Simulation summary

α-quartz SiO2 (P3221), Cu–Ge complex (Cu_i–Ge_Si), 0 charge state, S = 1/2, symmetry close to C1 by r2SCAN on HSE06 geometries (remark: this charge is never the stable one) → N↑ − N↓ summed over all Cu atoms 0.31 electrons, N↑ − N↓ summed over all Ge atoms 0.24 electrons, N↑ − N↓ summed over all O atoms 0.43 electrons, N↑ − N↓ summed over all Si atoms 0.01 electrons